- AlSc4N3 in Cmcm: r2SCAN shear modulus 116 GPa, elastic modulus 276 GPa
- ordered Ni4Ga0.5Al0.5 in P4/mmm, point defect H_{i}: r2SCAN H–host binding energy for a single guest atom 0.29 eV, relaxation volume of one H interstitial 1.8 Å3, change in total cell magnetisation on addition of one hydrogen atom -0.73 μ_B, net magnetic moment reduction caused by one added H atom 0.73 μ_B
- ZnMn12Al7Si11O48As in P1: r2SCAN+U (remark: the magnetic order is undecided) maximum on-site magnetic moment 4.35 μ_B, Js 0.00 T, ferromagnetic stabilization energy relative to the lowest competing magnetic order -4 meV per magnetic atom
- Mg2YLa3Te2Se6 in P21/c: r2SCAN shear modulus 15 GPa, elastic modulus 38 GPa
- Ga16TeO24F6 in P-3: r2SCAN+rVV10 enthalpy of formation -2.15 eV per atom
- Zn8Mg31PbO40 in I4/m: r2SCAN mean atomic volume 9.6 Å^3/atom
- Ga2CoLi in Fm-3m: r2SCAN+rVV10 (remark: the magnetic order is undecided) maximum on-site magnetic moment 0.50 μ_B, Js 0.00 T, spin polarization ratio at the Fermi energy (absolute value) 0.00 %, ferromagnetic stabilization energy relative to the lowest competing magnetic order -3 meV per magnetic atom
- AlInCu2Pt2Hf2 in P-4m2, (201) slab: r2SCAN surface energy per unit area 1.75 J m⁻²
- HgRbI3 in P4/mmm: r2SCAN+rVV10 enthalpy of formation -0.88 eV per atom
- Zr2Al3Pb2C3 in P63/mmc, no spin: r2SCAN+rVV10 enthalpy of formation -0.34 eV per atom
- AsS3 in P321: r2SCAN+rVV10 calculated density 2.47 g/cc, formation energy ΔEcp relative to the most competing phases 74 meV/atom, cohesion energy 3.11 eV per atom
- TcSn2Zr12SiO32 in Fmm2, species: O2: r2SCAN O2 release energy 5.11 eV per molecule, first-stage gravimetric O2 release capacity 1.9 %